Compound  Symmetry  Functional  Result  observed
CdO  P63mc  r2SCAN  bulk-to-shear modulus ratio 6.60; P-wave velocity VP 4.45 km/s; transverse sound velocity 1.58 km/s; average acoustic velocity 1.79 km/s; Debye temp. 211 K; theoretical minimum κL 0.66 W/m-K  CdO (NaCl type, Fm-3m): Debye temperature 255 K (298 K, diffraction, X-ray Debye-Waller factors)
BaBi6O4(AsO4)4  #2  r2SCAN  n(As 4s) per atom summed over filled states 0.5; occupied As 4s band centre relative to the VBM -8.20 eV; n(As 4p) per atom summed over filled states 1.2; occupied As 4p band centre relative to the VBM -4.55 eV; n(O 2p) per atom summed over filled states 5.0; occupied O 2p band centre relative to the VBM -2.28 eV  -
CsCl-type ErZn  -  r2SCAN  bare plasma frequency ωpl 4.68 eV; r.m.s. Fermi speed 4.60 ×10⁵ m/s; ρ0 × λ 11.1 ×10⁻¹⁶ Ω m²  -
ZnTi6N4  #63  r2SCAN  ħω_p (intraband, unscreened) 2.69 eV; unscreened plasma energy (minimum over polarisation directions) 1.93 eV; lowest plasmon frequency 16.24 eV; plasmonic quality factor −ε1/ε2 at 633 nm 0.12; solar-weighted absorptance of an optically thick sample 43 %; visible light transmittance of a 10 nm film 25 %  -